Compound; Symmetry; Method; Minimum optical phonon frequency ω_min at the Γ point (imaginary modes negative) [cm^-1]
Ni₂RuW; I4/mmm; MACE-MPA-0 (machine-learned potential); 113.4
ScLaC; Pmmn; PET-OMat-S (machine-learned potential); 54.88
SnInAg; P2/m; GGA-PBEsol; 34.33
Cu₂Ni₃Co; P3̄m1; PET-OMat-S (machine-learned potential); 111.2
CrVTaC₂; R3m; GGA-PBEsol; 128.7
AlPd₄YMg₂; R3̄m; GGA-PBEsol; 78.29
Al₃Rh₂Ir; P4/mmm; PET-MAD-S 1.6 (machine-learned potential); 97.65
Sc₂S₂BrI; Pmm2; rVV10; 58.53
SrB2C2; I4/mcm; PET-OMAD-S (machine-learned potential); 146.0
Fe₂Y₃B₂N₃; I4/mmm; PET-OMat-S (machine-learned potential); 121.2
Cu7GaSi2; I4/mmm; GGA-PBEsol; 53.55
Ni₃Fe₂Mn; P4/nmm; GGA-PBEsol; 117.2